First-principles data

[hybrid DFT (HSE06)] rhombohedral YSc3(BO3)4 (space group R32), (01-12) slab, top layer a half layer of O, then YBO (out of YScB2O2), a half layer of O and O, from the bulk band edges: EA = 1.31 eV
[hybrid DFT (HSE06)] orthorhombic TlPbI3 (space group Cmcm), (010) slab, top layer a half layer of Tl, then 2 I, from the bulk band edges: EA = 3.04 eV
[DFT (r2SCAN)] triclinic Ga(SO4)F (space group P-1), (100) slab, top layer a half layer of O, then S, a half layer of O and O, from the bulk band edges: EA = 5.27 eV
[DFT (r2SCAN)] triclinic Ba2CuTeO6 (space group P-1), (010) slab, top layer Ba, then O, from the bulk band edges: EA = 2.92 eV
[hybrid DFT (HSE06)] Ba2YAg5S6 (space group C2/m), (31-1) surface, ending in S over Ag, from the bulk band edges: EA = 2.96 eV
[DFT (r2SCAN)] YPtSb (space group F-43m), (100) surface, ending in Pt over YSb, from the bulk band edges: EA = 3.73 eV
[hybrid DFT (HSE06)] orthorhombic CaB3O5(OH) (space group Pna21), (010) slab, top layer OH, then O, from the bulk band edges: EA = 0.66 eV
[DFT (r2SCAN)] alpha-Ba2P2O7, (101) slab, top layer Ba, then BaO2 and PO3, from the bulk band edges: EA = -1.53 eV
[hybrid DFT (HSE06)] tetragonal LaY(AsO4)2 (space group I-4), (001) slab, top layer 2 O, then LaAs, from the bulk band edges: EA = 1.96 eV
[hybrid DFT (HSE06)] Na(CH4ON2)Cl·H2O (space group C2), (20-1) surface, ending in H over HCl, from the bulk band edges: EA = 1.15 eV
[hybrid DFT (HSE06)] C9H4FeN2O4 (space group P21/c), (001) surface, ending in H (out of CH2) over N (out of CN), C (out of CH), H (out of CH), C (out of CN), N, CH (out of CH2) and C, from the bulk band edges: EA = 3.23 eV
[DFT (r2SCAN)] rhombohedral NaInS2 (space group R-3m), (01-12) slab, top layer S, then NaIn, from the bulk band edges: EA = 4.57 eV
[hybrid DFT (HSE06)] cubic Y2MnSe4 (space group Fd-3m), (111) slab, top layer a half layer of Y, then Mn, from the bulk band edges: EA = 3.35 eV
[hybrid DFT (HSE06)] orthorhombic HgZn3Te4 (space group Pmn21), (110) slab, top layer ZnTe, then Te, from the bulk band edges: EA = 3.80 eV
[DFT (r2SCAN)] tetragonal Ge3O4 (space group P42/mbc), (110) slab, top layer Ge, then O, from the bulk band edges: EA = 2.38 eV
[r²SCAN+rVV10] monoclinic SnSbBS4 (space group P21), (100) slab, top layer a half layer of S, then B, from the bulk band edges: EA = 4.05 eV
[DFT (r2SCAN)] Ba2In2O5 (space group Pmm2), (010) surface, ending in half a plane of InO over O, from the bulk band edges: EA = 3.36 eV
[DFT (r2SCAN)] orthorhombic Mg2GaSbN4 (space group Pmn21), (010) slab, top layer Mg2N2, then GaSbN2, from the bulk band edges: EA = 3.19 eV
[DFT (r2SCAN)] BaCaCoN2 (space group C2/m), (100) surface, ending in N over Ba, from the bulk band edges (remark: The ionisation energy lies outside the usual range, so it may be wrong): EA = 1.25 eV
[hybrid DFT (HSE06)] tetragonal TaVO4 (space group I41md), (110) slab, top layer 2 O, then TaV, from the bulk band edges: EA = 4.54 eV
[hybrid DFT (HSE06)] monoclinic La11Y5O24 (space group C2), (110) slab, top layer LaO2, then Y2O2, LaO2 and LaO3, from the bulk band edges: EA = 0.89 eV
[hybrid DFT (HSE06)] orthorhombic perovskite LaGaO3, (011) slab, top layer a half layer of O, then a half layer of Ga, a half layer of O and LaO, from the bulk band edges: EA = 2.16 eV
[hybrid DFT (HSE06)] C2H6K3O8P (space group P-1), (010) surface, ending in half a plane of K over H, from the bulk band edges: EA = -1.10 eV
[hybrid DFT (HSE06)] Ruddlesden-Popper Sr3Fe2O6, (101) slab, top layer FeO, then O, from the bulk band edges: EA = 2.04 eV